Computed values

We ran HSE06 on r²SCAN geometries on an In atom (with a share of the trapped electrons; neighbours O at 2.09, 2.21, 2.28 and 2.36 Å; nearest metal Zn at 2.52 Å; 2.92 Å from the defect) at interstitial H (charge -1; as a hydroxyl; nearest metals Zn at 2.6 Å, Ga at 2.7 Å, In at 2.7 Å, Zn at 2.8 Å and Ga at 2.8 Å) in amorphous InGaZnO₄ (remark: such values missed their lab check, which had only other elements; a learned potential made the glass; metals trap two of the electrons, and in HSE06 such forms are almost never as stable as charge +1) and found that its ¹¹⁵In quadrupolar coupling constant C_Q is -379 MHz and its electric field gradient asymmetry parameter is 0.33.